Q: What does rev-vdW-DF2//r2SCAN+rVV10 give for the reaction O-H* + Ru(tmm)(CO)3 → O-Ru(CO)3(tmm·H)* (Ru(tmm)(CO)3 = tricarbonyl(trimethylenemethane)ruthenium) at a full inhibitor layer of butanoic acid (bound by nPrCOOH + OH* → C4H7O2* + H2O; 0.7 per nm²) on methylated amorphous SiO2 (a model of SiOCH), with 2.8 Si-CH3 and 1.4 OH per nm² (1.45 nm² cell) (remark: not checked against measurements; one patch of a glass that a learned potential made; the slab may have a lower form)?
A: The transition-state energy (relative to the separated reactants) is 2.08 eV, the activation barrier (from the adsorbed state) is 2.56 eV, the shift of the transition-state energy by the inhibitor (inhibited less uninhibited surface, each at its best site) is 1.61 eV and the reaction energy (from the separated reactants to the adsorbed products) is 1.19 eV.